DFT results

Within HSE06 hybrid DFT, rhombohedral BaZrO3(11-20) [#167] (film thickness 5.9 Å) is found to have an EA of 0.95 eV.
Within MS0, rhombohedral ordered PbS0.5Te0.5(11-20) [#160] (film thickness 8.5 Å) is found to have an EA of 3.37 eV.
monoclinic RhTaO4(001) [#13] (film thickness 10.2 Å) was studied in BEEF-vdW, where its EA equals 5.78 eV.
orthorhombic RaSrCdSb2(110) [#36] (film thickness 9.4 Å) was studied in SCAN+rVV10, where its EA equals 2.12 eV.
Within MS-PBEl, the (100) surface of FrNaH2 [P4/nmm] (4.5 Å film) is found to have an EA of 0.54 eV.
Within r2SCAN meta-GGA, cubic Cs2TlMnCl6(110) [#225] (film thickness 7.5 Å) is found to have an EA of 5.55 eV.
Within r2SCAN+D4, trigonal K2SiH6(11-20) (film thickness 5.3 Å) is found to have an EA of 1.69 eV.
rhombohedral Cd2Zn3S2Se3(11-20) [#160] (film thickness 6.0 Å) was studied in HSE06 hybrid DFT, where its EA equals 3.58 eV.
The (110) surface of FrK2As [Fm-3m] (5.9 Å film) was studied in HSE06 hybrid DFT, where its EA equals 1.70 eV.
Within DFT (PBEsol), a sheet of CeH2P2O6 [P-3m1] (1 layer) is found to have an EA of 5.04 eV.
Within HISS, tetragonal GaAl2N3(100) [#119] (film thickness 9.4 Å) is found to have an EA of 2.60 eV.
Within r2SCAN meta-GGA, the (100) surface of Cs2AuH5 [I4mm] (9.3 Å film) is found to have an EA of 1.45 eV.